- AlNbO₄ (aluminium niobate) (space group F4̄3m, no. 216): HSE06 mean electron effective mass 0.69 m_e
- antiperovskite Mg₃NBi: r2SCAN mean electron effective mass 0.22 m_e
- Li₂NaSb (space group R3m, no. 160): HSE06 mean electron effective mass 0.18 m_e
- KHBr₂ (space group I4/mcm, no. 140): LAK mean electron effective mass 0.35 m_e
- RbCsGeCl₄ (space group I4mm, no. 107): PBEsol mean electron effective mass 0.23 m_e
- SrSn2Te3 (space group P-3m1): r2SCAN mean electron effective mass 0.19 m_e
- ZrHf₂S₄Se₂ (space group P3m1, no. 156): optPBE-vdW mean electron effective mass 0.60 m_e
- Ga₂In₂TeSe₂S (space group Cm, no. 8): rVV10 (remark: doubtful: the gap is so narrow that the bands may be inverted) mean electron effective mass 0.14 m_e